PBEsol on HSE06 geometries run on zincite (OZn), Pd_Zn center, charge 0, spin 1, about Cs symmetry, nucleus: Zn with 4 O at 1.97 to 1.98 Å, 3.2 Å from the atom with the most spin finished: quadrupole coupling eQVzz/h of ⁶⁷Zn = 3.43 MHz, net spin on the atom (in its Voronoi cell) = 0.005 electrons
DFT-HSE06 run on zinc-blende GaP (F-43m), Cd on Ga's site next to Zn on Ga's site, charge -1, spin 1/2, about Cs symmetry, nucleus: Zn with 4 P at 2.34 to 2.39 Å, part of the defect, 2.36 Å from the atom with the most spin finished: quadrupole coupling eQVzz/h of ⁶⁷Zn = 12.9 MHz, field-gradient asymmetry η = 0.30, net spin on the atom (in its Voronoi cell) = 0.027 electrons, net s spin on the atom (in its PAW sphere) = -0.003 electrons, net p spin on the atom (in its PAW sphere) = 0.010 electrons, net d spin on the atom (in its PAW sphere) = 0.013 electrons
PBEsol on HSE06 geometries run on cubic O3Y2 (No. 206), Zn_Y center, charge +1, spin 1, on the Y site with 6 O at a mean 2.28 Å, about C2 symmetry, nucleus: Zn with 4 O at 2.00 to 2.17 Å, part of the defect, 2.8 Å from the atom with the most spin (remark: a lower, rearranged state exists) finished: quadrupole coupling eQVzz/h of ⁶⁷Zn = -9.39 MHz, net spin on the atom (in its Voronoi cell) = 0.009 electrons
DD-PBE0 on HSE06 geometries run on alpha-Al2O3, v_O–Zn_Al pair, charge +2, spin 1/2, about C1 symmetry, nucleus: Zn with 5 O at 1.90 to 2.01 Å, part of the defect, 2.0 Å from the atom with the most spin finished: quadrupole coupling eQVzz/h of ⁶⁷Zn = 6.94 MHz, net spin on the atom (in its Voronoi cell) = 0.115 electrons
DD-PBE0 on HSE06 geometries run on wurtzite AlN, Zn_Al–Hf_Al pair, charge +1, spin 1/2, about Cs symmetry, nucleus: Zn with 4 N at 1.96 to 2.19 Å, part of the defect, 2.19 Å from the atom with the most spin finished: quadrupole coupling eQVzz/h of ⁶⁷Zn = 49.1 MHz, net spin on the atom (in its Voronoi cell) = 0.051 electrons
r2SCAN on HSE06 geometries run on β-Ga2O3 (C2/m), Fe on Ga's site next to Zn on Ga's site, charge +1, spin 3/2, on the Ga site with 4 O at a mean 1.84 Å and the Ga site with 6 O at a mean 2.00 Å, about C1 symmetry, nucleus: Zn with 4 O at 1.88 to 2.07 Å, part of the defect, 3.43 Å from the atom with the most spin (remark: the ground state is unsure) finished: quadrupole coupling eQVzz/h of ⁶⁷Zn = 32.1 MHz, net spin on the atom (in its Voronoi cell) = 0.016 electrons
DD-PBE0 on HSE06 geometries run on rutile O2Sn (No. 136), Zn_Sn–Zn_Sn pair, charge -3, spin 1/2, about Cs symmetry, nucleus: Zn with 6 O at 2.01 to 2.15 Å, part of the defect, 2.15 Å from the atom with the most spin finished: quadrupole coupling eQVzz/h of ⁶⁷Zn = 8.81 MHz, net spin on the atom (in its Voronoi cell) = -0.002 electrons
r2SCAN on HSE06 geometries run on GaInO4Zn (No. 10), Li_Zn–Al_Zn pair, Ga and Zn ordered in rows, charge +1, spin 1/2, about C1 symmetry, nucleus: Zn with 4 O at 1.96 to 2.04 Å, 2.04 Å from the atom with the most spin finished: quadrupole coupling eQVzz/h of ⁶⁷Zn = 12.7 MHz, net spin on the atom (in its Voronoi cell) = 0.003 electrons
r2SCAN on HSE06 geometries run on cubic In2O3, Zn_In–Zn_In pair, charge -1, spin 1/2, on the In site with 6 O at a mean 2.18 Å and the In site with 6 O at a mean 2.19 Å, about C1 symmetry, nucleus: Zn with 5 O at 2.05 to 2.16 Å, part of the defect, 2.58 Å from the atom with the most spin (remark: this charge is never the stable one) finished: quadrupole coupling eQVzz/h of ⁶⁷Zn = 17.4 MHz, net spin on the atom (in its Voronoi cell) = 0.010 electrons